Computed values

With HSE06+D3, we obtain for a two-dimensional crystal of ordered PtS₁.₅Se₀.₅ (P2/m) (thickness of 2 layers) a mean distance to the nearest neighbour of 2.387 Å, a height between the outermost atoms of 8.175 Å and a mean spacing of the layers of 5.340 Å.

With DFT (PBEsol), we obtain for AgMgP (F-43m) a calculated gap between filled and empty levels of 0.000 eV.

With HISS, we obtain for the (100) facet of LaNiP₂Rh (P4/nmm) (6.1 Å thick layer) a density of states within about 0.2 eV of the Fermi level of 0.174 states/eV per atom.

With DFT (PBEsol), we obtain for an indium dopant on a silicon site (InSi) in Ag₂BeSiTe₄ (I-4) (1/4 substitution) a substitution energy of -0.17 eV.

With HSE06 hybrid DFT, we obtain for the (001) facet of Ga₆Ni₅ (Immm) (17.8 Å thick layer) a calculated band gap of 0.00 eV.

Calculations on a neutral vacancy on the hafnium sublattice (VHf) in ordered Hf₀.₅Ti₁.₅C (P6₃/mmc) (48-site supercell, all Δμ = 0 relative to the elemental phases) with HSE06 hybrid DFT (remark: doubtful: it includes the strain energy of another functional's geometry) yield a formation energy of 2.68 eV.

Calculations on HfS₂SeSn₂Te₃ (P1) with HSE06+D3(BJ) (remark: doubtful: it relaxed to a cell whose proportions differ from the given one's by over 8%) yield a density of states within about 0.4 eV of the Fermi level of 0.189 states/eV per atom.

With HSE06 hybrid DFT, we obtain for a neutral vacancy on the yttrium sublattice (VY) (site 1 of 3) in LaO₆Y₃ (R3) (30-site supercell, all Δμ = 0 relative to the elemental phases) (remark: doubtful: it includes the strain energy of another functional's geometry) a formation energy of 14.82 eV.

With HSE06 hybrid DFT, we obtain for Ge₅Si₇ (P-4m2) a calculated widest gap near the Fermi level of 0.987 eV and a calculated gap between filled and empty levels of 0.987 eV.

With HSE06 hybrid DFT, we obtain for the (100) surface of TiVO4 (Pmma) (5.7 Å film) (remark: doubtful) a calculated band gap of 1.34 eV.

Calculations on a (110) slab of Sn (film thickness ~8 Å) with HSE06 hybrid DFT yield a work function of 4.15 eV.

With r2SCAN meta-GGA, we obtain for a (001) slab of Bi₃Ca₂In₂ (approximately 10 Å in thickness, {0001}-oriented with respect to the parent hexagonal axes) a calculated band gap of 0.00 eV.

With DFT (PBEsol), we obtain for the (110) surface of Ca2HgSn (Fm-3m) (10.7 Å film) (remark: doubtful: the k-mesh, or the interpolation on it, may be too coarse) a work function of 3.22 eV.

Calculations on AgCa₂In₅ (I4/mmm) with r2SCAN meta-GGA yield a density of states within about 0.4 eV of the Fermi level of 0.440 states/eV per atom.

Calculations on Co₃Cu₃Pt₂ (C222) with HSE06 hybrid DFT (remark: doubtful: the cell isn't fully relaxed) yield a volume of 13.2 Å³/atom.

With MACE-MPA-0 (machine-learned potential), we obtain for Ag₆Ba₂In (P-3m1) (remark: without LO-TO splitting) a highest zone-center phonon frequency of 115 cm-1.

Calculations on a bismuth dopant on a tantalum site (BiTa) in 3R-Se₂Ta (11.1% Bi doping) with HSE06+D3(BJ) yield a density of states within about 0.4 eV of the Fermi level of 0.356 states/eV per atom.

Calculations on the (110) facet of Ga₂Mg (I4/mmm) (10.7 Å thick layer) with r2SCAN+SOC yield a work function of 3.78 eV.

With DFT (PBEsol), we obtain for Ca₅Ga (P4/mmm) a volume of 34.7 Å³/atom.

Calculations on a neutral hydrogen interstitial defect (Hᵢ) in AlO₆ScV₂ (R3) (40-site supercell, all Δμ = 0 relative to the elemental phases) with DFT (PBEsol) yield a formation energy of 1.24 eV.

Calculations on the (110) surface of RhCoZnAl (F-43m) (4.1 Å film) with DFT (PBEsol) yield a net magnetic moment of 0.28 μB/atom.

Calculations on a neutral Co-on-Ni antisite in L10 CoNi (P4/mmm) (32-atom cell) with DFT (PBEsol) yield a mean outward shift of the defect site's first shell of neighbours of -0.004 Å and a largest shift of a host atom of 0.009 Å.

Calculations on the (100) facet of K₂O₄OsRb (I-4m2) (9.5 Å thick layer) with r2SCAN+rVV10 yield a work function of 3.68 eV.

Calculations on the (100) facet of AuBi₂Ca (P4/nmm) (11.7 Å thick layer) with r2SCAN meta-GGA yield a surface energy of 0.49 J/m2.

Calculations on a gold dopant on a nickel site (AuNi) in AlNbNi₂ (P4/mmm) (5% Au doping) with HSE06 hybrid DFT yield a density of states within about 0.4 eV of the Fermi level of 0.494 states/eV per atom.

With WC, we obtain for a gold dopant on a palladium site (AuPd) (site 3 of 4) in HfPd₉Zn₂ (P4/mmm) (1/18 substitution) (remark: doubtful: it includes the strain energy of another functional's geometry) a substitution energy of -0.06 eV.

Calculations on the (10-10) facet of Al₂Ga₃Y (P-3m1) (11.7 Å thick layer) with HSE06 hybrid DFT yield a density of states within about 0.2 eV of the Fermi level of 0.325 states/eV per atom.

Calculations on the (10-10) facet of AlGa₂Pd₄Sc (R-3m) (3.8 Å thick layer) with rev-vdW-DF2 (remark: doubtful: it includes the strain energy of another functional's geometry) yield a surface energy of 1.47 J/m2.

With v2-sregTM, we obtain for a sulfur dopant on a nitrogen site (SN) in antiferroelectric CKN (1/8 substitution) a net spin moment of the cell of 1.005 μB and a largest spin moment on one atom of 0.339 μB.

Calculations on Ge₅SiV₂W (P1) with HSE06 hybrid DFT yield a volume of 14.2 Å³/atom.

Calculations on an iron dopant on a molybdenum site (FeMo) in Mo₂Ta (I4/mmm) (1/18 substitution) with r2SCAN+rVV10 yield a density of states within about 0.4 eV of the Fermi level of 0.498 states/eV per atom, a spin polarisation near the Fermi level of 12.30 %, a net spin moment of the cell of 1.382 μB and a largest spin moment on one atom of 2.401 μB.

With HSE06 hybrid DFT, we obtain for the (100) facet of AsBaIn (Pnma) (7.8 Å thick layer) a work function of 3.33 eV.